First-principles data

Q: What does MACE-MPA-0 (machine-learned potential) give for Sn2ZnMgO6 (R3, #146)?
A: The cell volume per atom is 11.6 Å^3/atom.

Task: estimate the EAM (force field) result for Ni5PtCoFe (P4/mmm, #123) (-2.4% uniaxial strain along [110]).
Answer: cell volume per atom 11.2 Å^3/atom